Computed values

We ran rev-vdW-DF2 on the band of the antisymmetric Si-N stretch of N bonded to three Si (mixed with the skeletal bend at Si bonded to three C and N; the higher in wavenumber of 2 such; one mode per cell) at the reacting site after the step SiMe3(NMe2) → SiMe3* + NMe2* on bare (0001)-oriented β-Si3N4 surface (1.5 nm² cell) (remark: such values missed their lab check in r2SCAN+rVV10; the product may have lower forms) and found that its harmonic frequency is 900 cm⁻¹. We ran r2SCAN+rVV10 on the band of the C-C stretch of CH3 bonded to C (mixed with the symmetric N-C stretch of CH2 bonded to C and N; rock of CH3 bonded to C; the 2nd highest in wavenumber of 3 such; one mode per cell) at the reacting site after the step O-H* + SiMe3(NEt2) → O-SiMe2(NEt2)* + CH4 on SiO2(101) (α-cristobalite, 4.9 single silanols/nm²) (1.6 nm² cell) (remark: such values missed their lab check in r2SCAN+rVV10; the product may have lower forms) and found that its harmonic frequency is 1020 cm⁻¹.